Simulation summary

DFT-r2SCAN run on Hf₃CSb (Cmcm, orthorhombic) finished: coherence length without defects in r2SCAN = 1687 nm, London penetration depth without defects in r2SCAN = 68 nm, product of λ and the phonons' mean square energy in r2SCAN = 291 meV², logarithmic mean energy of the phonons that couple in r2SCAN = 16.2 meV
DFT-r2SCAN run on Sc₂Ni₁₂P₇ (P6̄, hexagonal) finished: coherence length without defects in r2SCAN = 899 nm, London penetration depth without defects in r2SCAN = 127 nm, product of λ and the phonons' mean square energy in r2SCAN = 235 meV², logarithmic mean energy of the phonons that couple = 18.9 meV
DFT-r2SCAN run on Pd₅P₂ (C2/c, monoclinic) finished: coherence length without defects in r2SCAN = 551 nm, London penetration depth without defects in r2SCAN = 87 nm, product of λ and the phonons' mean square energy in r2SCAN = 123 meV², logarithmic mean energy of the phonons that couple = 9.0 meV
DFT-r2SCAN run on LuPdAl (P6̄2m, hexagonal) finished: coherence length without defects in r2SCAN = 1266 nm, London penetration depth without defects = 50 nm, product of λ and the phonons' mean square energy in r2SCAN = 119 meV², logarithmic mean energy of the phonons that couple in r2SCAN = 11.2 meV
DFT-r2SCAN run on V₆C₂N (P3̄1m, trigonal) finished: coherence length without defects in r2SCAN = 787 nm, London penetration depth without defects in r2SCAN = 70 nm, product of λ and the phonons' mean square energy in r2SCAN = 573 meV², logarithmic mean energy of the phonons that couple = 31.6 meV
DFT-r2SCAN run on HfTa3Si2 (Fmm2) finished: coherence length without defects in r2SCAN = 724 nm, London penetration depth without defects = 61 nm, product of λ and the phonons' mean square energy in r2SCAN = 172 meV², logarithmic mean energy of the phonons that couple in r2SCAN = 15.9 meV
DFT-r2SCAN run on PrPdAl (P6̄2m, hexagonal) finished: coherence length without defects in r2SCAN = 411 nm, London penetration depth without defects = 74 nm, product of λ and the phonons' mean square energy in r2SCAN = 126 meV², logarithmic mean energy of the phonons that couple in r2SCAN = 12.5 meV
DFT-r2SCAN run on Sm₄RhIn (F4̄3m, cubic) finished: coherence length without defects in r2SCAN = 663 nm, London penetration depth without defects in r2SCAN = 139 nm, product of λ and the phonons' mean square energy in r2SCAN = 44 meV², logarithmic mean energy of the phonons that couple in r2SCAN = 8.5 meV
DFT-r2SCAN run on TbNiGa4 (Cmcm) finished: coherence length without defects in r2SCAN = 1077 nm, London penetration depth without defects = 50 nm, product of λ and the phonons' mean square energy in r2SCAN = 108 meV², logarithmic mean energy of the phonons that couple in r2SCAN = 12.7 meV
DFT-r2SCAN run on AlHf4N3 (P63/mmc) finished: coherence length without defects in r2SCAN = 754 nm, London penetration depth without defects in r2SCAN = 79 nm, product of λ and the phonons' mean square energy in r2SCAN = 638 meV², logarithmic mean energy of the phonons that couple in r2SCAN = 26.4 meV
DFT-r2SCAN run on Dy2PdGa3 (Cm) finished: coherence length without defects in r2SCAN = 1263 nm, London penetration depth without defects = 68 nm, product of λ and the phonons' mean square energy in r2SCAN = 81 meV², logarithmic mean energy of the phonons that couple in r2SCAN = 11.7 meV
DFT-r2SCAN run on Ho₇S₈ (Fm3̄m, cubic) finished: coherence length without defects in r2SCAN = 2495 nm, London penetration depth without defects in r2SCAN = 50 nm, product of λ and the phonons' mean square energy in r2SCAN = 145 meV², logarithmic mean energy of the phonons that couple = 14.0 meV
DFT-r2SCAN run on Ti₂ZnGe₃ (Amm2, orthorhombic) finished: coherence length without defects in r2SCAN = 1060 nm, London penetration depth without defects in r2SCAN = 58 nm, product of λ and the phonons' mean square energy in r2SCAN = 198 meV², logarithmic mean energy of the phonons that couple = 18.5 meV
DFT-r2SCAN run on Rh₈Ir (I4/mmm, tetragonal) finished: coherence length without defects in r2SCAN = 1071 nm, London penetration depth without defects in r2SCAN = 28 nm, product of λ and the phonons' mean square energy in r2SCAN = 196 meV², logarithmic mean energy of the phonons that couple = 20.9 meV
DFT-r2SCAN run on Hf₃Si₂ (P4/mbm, tetragonal) finished: coherence length without defects in r2SCAN = 1065 nm, London penetration depth without defects in r2SCAN = 66 nm, product of λ and the phonons' mean square energy in r2SCAN = 233 meV², logarithmic mean energy of the phonons that couple = 17.7 meV
DFT-r2SCAN run on PrMg₅ (P6/mmm, hexagonal) finished: coherence length without defects in r2SCAN = 708 nm, London penetration depth without defects in r2SCAN = 57 nm, product of λ and the phonons' mean square energy in r2SCAN = 132 meV², logarithmic mean energy of the phonons that couple in r2SCAN = 12.0 meV